First-principles data

* Si(001)-(2×1):Cl surface, band of the symmetric Ge-H stretch of GeH3 bonded to Ge (one mode per cell) at the reacting site after the step GeH4(g) + Cl* → GeH3* + HCl(g) (at a surface Ge atom next to Si), slab model with a cell area of 2.4 nm²: rev-vdW-DF2 (remark: the product may have lower forms) mean length of the stretching bonds 1.534 Å
* baddeleyite-type hafnium(IV) oxide, nickel atom occupying a hafnium lattice site (Ni_Hf), charge 0, spin 1, about C1 symmetry, nucleus: Ni with 6 O at 1.86 to 2.18 Å, part of the defect and with the most spin: DD-PBE0 on HSE06 geometries (remark: not checked against measurements; the ground state is unsure) quadrupole coupling eQVzz/h of ⁶¹Ni -32.4 MHz
* c(4×4)β reconstruction of clean GaAs(001), reaction HCl(g) → Cl* + H* (dissociative adsorption) at the two atoms of one dimer (bare As and bare As), for the centre dimer of a block in a cell of 1.28 nm²: rev-vdW-DF2//r2SCAN+rVV10 (remark: not checked against measurements) adsorption energy before reaction (negative if bound) -0.18 eV, reaction energy (from the separated reactants to the product) 0.46 eV
* amorphous In-Ga-Zn oxide (In:Ga:Zn = 2:1:1), O atom (bonded to 2 In and 2 Zn; 3.11 Å from the defect) at interstitial H (charge -1; as H on metal; nearest metals Ga at 1.6 Å, Zn at 2.4 Å, In at 2.7 Å, In at 3.3 Å and In at 3.3 Å): r2SCAN meta-GGA (remark: such values missed their lab check; a learned potential made the glass; usually not the lowest form at this charge; the sign means little, as η is near 1) quadrupole coupling C_Q of ¹⁷O -1.83 MHz, field-gradient asymmetry η 0.97
* gaseous IrMe(CO)4⁺, doublet, cation of: tetracarbonyl(methyl)iridium: ωB97X-D3(BJ) lowest Hirshfeld spin population on one carbonyl ligand 0.04, highest Hirshfeld spin population on one carbonyl ligand 0.09
* MnP-type NiSi [Pnma], Ga migration by the vacancy mechanism, path: the lowest for long-range travel along one line, on Ni's site, paired with a vacancy of Ni: RPBE (remark: not checked against measurements) migration barrier 2.03 eV
* amorphous oxide with a metal composition of In:Ga:Zn = 3:1:2, In atom (bonded to 5 O; to 6 O without the defect; 3.21 Å from the defect) at interstitial H (charge -1; as a hydroxyl; nearest metals In at 2.3 Å, In at 2.4 Å, In at 2.4 Å, In at 2.8 Å and In at 2.9 Å): r2SCAN meta-GGA (remark: not checked against measurements; a learned potential made the glass; it may ionize in a larger cell; metals trap two of the electrons, and in HSE06 such forms are almost never as stable as charge +1; without the cell's charged background, about 0.2 eV higher per unit of positive charge; with the core hole its sign may differ) initial-state In 1s binding-energy shift (relative to its element's mean in the defect-free film) -0.36 eV, initial-state In 1s binding-energy shift (relative to the same atom without the defect) 0.03 eV
* (110)-oriented TiO₂/ZrO₂ superlattice in the rutile structure, 1 cation layers alternating with 1, unstressed Pc phase: DFT (PBEsol) (remark: not checked against measurements) lowest zone-center optical phonon (24-atom cell, no LO-TO splitting) 51 cm-1, highest zone-center optical phonon (24-atom cell, no LO-TO splitting) 800 cm-1
* single Rh adatom at an Mn-substituted A-type step of Rh(111), with every second edge atom replaced by Mn: r2SCAN+rVV10 (remark: the adatom is metastable, as it's lower once it enters or rearranges the surface; the added element's arrangement is assumed) energy at the step's foot relative to the terrace -1.142 eV
* 3R-stacked bilayer MoS₂ (AbA BcB), in-plane lattice strained +4% along both axes, site letters run upward, cations lowercase and anions uppercase: rev-vdW-DF2 (remark: not checked against measurements) valence band maximum relative to the vacuum above -5.532 eV, conduction band minimum relative to the vacuum above -5.093 eV
* initially bare amorphous InGaZnO4, after adsorbing 7.7 HCl per nm², 1.16 nm² cell: r2SCAN+rVV10 (remark: a rebuilt layer, which a real surface needn't reach; one patch of a glass that a learned potential made) highest occupied level of the slab's upper half (relative to vacuum) -7.51 eV, lowest unoccupied level of the slab's upper half (relative to vacuum) -4.35 eV
* gaseous Rh(EtCp)(CO)2, name: dicarbonyl(ethylcyclopentadienyl)rhodium: binary-encounter-Bethe (BEB) theory on Hartree-Fock orbitals with an ωB97M-V threshold (remark: not checked against measurements; Hartree-Fock's electronic state may differ from DFT's) total electron-impact ionization cross section at 8 eV 0.124 Å², total electron-impact ionization cross section at 10 eV 0.649 Å², total electron-impact ionization cross section at 12 eV 1.52 Å², total electron-impact ionization cross section at 15 eV 3.45 Å², total electron-impact ionization cross section at 20 eV 8.04 Å², total electron-impact ionization cross section at 30 eV 16.0 Å²
* gas-phase dissociative ionization e⁻ + PMe3 → PMe2⁺ + CH3 + 2 e⁻: B2GP-PLYP-D3(BJ)//ωB97X-D3(BJ) (remark: not checked against measurements) thermochemical threshold energy at 0 K 10.93 eV
* (001)-oriented anatase TiO₂ after surface hydroxylation (4.7 × 10¹⁴ terminal OH groups/cm²), C atom (in C2H5S; bonded to 3 H and C) of the adsorbed product of the step OH* + EtSH → SEt* + H2O, adsorbed at an areal density of 0.78/nm²: HSE06 ΔSCF on r2SCAN+rVV10 geometries (remark: its lab check passed, but had no case like this; the real surface's full reconstruction is left out; the product may have lower forms) core-level C 1s binding energy (from the vacuum level of the adsorbate-free surface, calibrated to one measured line) 289.85 eV
* Ge(111), with one H on each top Ge atom, etch step (*Ge)3GeH + H2O(g) + NH3(g) → (*Ge)3Ge(OH) + H2(g) + NH3(g) (H2O replacing H, with NH3 as the proton's relay), 1.25 nm² cell: r2SCAN+rVV10 change in the cell's outward dipole (at the transition state, from the surface before the step) 0.69 e Å, Hirshfeld charge of the reacting Ge atom (at the transition state) 0.16 e, Hirshfeld charge of the reacting O atom (at the transition state) -0.30 e, Hirshfeld charge of the reacting N atom (at the transition state) -0.10 e, change in the cell's outward dipole (after the step, with any gaseous product gone, from the surface before the step) -0.05 e Å
* the gas-phase reaction Zn(SiH3)Cl → Zn(SiH3) + Cl: a collision-limit estimate on CCSD(T)//PBE0-D3(BJ) (remark: not checked against measurements) log10 of an upper bound on the high-pressure rate constant in s⁻¹ (200 °C) -32.9, log10 of an upper bound on the high-pressure rate constant in s⁻¹ (300 °C) -24.2, log10 of an upper bound on the high-pressure rate constant in s⁻¹ (400 °C) -18.0
* bare alpha-Al₂O₃ (0001), surface Al atom (bonded to 2 O, and to 2 F of the adsorbate; 0.9 Å above the adsorbate-free surface's top heavy atom) beside the adsorbed product of the step MoF6 → MoF5* + F*, adsorbed at an areal density of 0.73/nm²: PBEsol ΔSCF on r2SCAN+rVV10 geometries (remark: its lab check passed, but had no case like this; its calibration, in a metal, may not carry over; the product may have lower forms) core-level Al 2p3/2 binding energy (from the vacuum level of the adsorbate-free surface, calibrated to one measured line) 78.68 eV
* polar orthorhombic HfO₂ (space group 29) with a cation-site Sn fraction of 12.5%, fully relaxed, one Hf₂₈Sn₄O₆₄ SQS, uniform switching through the tetragonal P4_2/nmc structure: DFT-LDA (remark: the same calculation in r2SCAN+rVV10 missed its lab check; the tetragonal structure is no minimum here, so the path may pass by others; real films switch at far lower fields) intrinsic coercive field from the path's steepest slope (forward) 15.8 MV/cm, intrinsic coercive field from the path's steepest slope (backward) 16.4 MV/cm
* surface step C₂H₄* + O* → CH₂CH* + OH* on the (111) face of iridium: RPBE//rev-vdW-DF2 (remark: not checked against measurements) reaction energy (each species adsorbed separately) 0.14 eV
* HBr* + O* → OH* + Br* on the silicon-terminated (110) surface of Mo₃Si: rev-vdW-DF2 (remark: this method missed its lab check; no saddle was found on the path; the top lies below the separated reactants or products) energy of the proposed path's top above the separately adsorbed reactants -0.08 eV
* FSG dielectric (SiOF) with [F] = 7 at.% (Si₃₆F₈O₆₈), reaction Si-F + HBr → Si-Br + HF of one molecule with one Si-F bond, lowest-lying among such bonds considered: r2SCAN on r2SCAN+rVV10 geometries (remark: barely checked against measurements; the glass is a bond-switching model; probably about 0.2 eV too low, to judge by coupled cluster on molecules) transition-state energy (relative to the free gas and the empty glass) 1.66 eV
* the reaction MoF6(g) + 3 chd(g) → Mo(s) + 3 C6H6(g) + 6 HF(g), chd: 1,3-cyclohexadiene: optB88-vdW//rev-vdW-DF2 (remark: this method missed its lab check, putting depositions too far uphill) electronic reaction energy 1.20 eV, reaction free energy with each gas at 1 bar (200 °C) -2.21 eV, reaction free energy with each gas at 1 bar (300 °C) -2.87 eV, reaction free energy with each gas at 1 bar (400 °C) -3.54 eV
* the gas-phase dissociation AlHF2 → AlF2 + H: ωB97M-V//ωB97X-D3(BJ) (remark: not checked against measurements) bond dissociation energy at 0 K 3.70 eV
* gaseous PtF, name: platinum monofluoride: B2GP-PLYP-D3(BJ)//ωB97X-D3(BJ) (remark: not checked against measurements; includes a large, rough spin-orbit shift) vertical ionization energy 10.05 eV, anion vertical detachment energy 2.33 eV